HSE06@PBE gives GeSi2O6 (space group C222, orthorhombic) (+2% uniaxial strain along [010]) a calculated energy gap of 6.3 eV.
GW (G₀W₀@PBE) predicts that TiO2 (space group Fd-3m, cubic) (+2.25% biaxial strain in the (001) plane, other dimensions held) has a calculated energy gap of 5.4 eV. Experiment gives unstrained TiO2 (phase not stated) a band gap of 3.1 eV (298 K).